Computed values

Calculations on N(CH3)2 on Al-terminated NiAl(100) with rev-vdW-DF2 yield a minimum adsorbate–surface N–Al distance of 2.06 angstrom, an intra-adsorbate C–H bond length of 1.10 angstrom and an intra-adsorbate C–N bond length of 1.48 angstrom.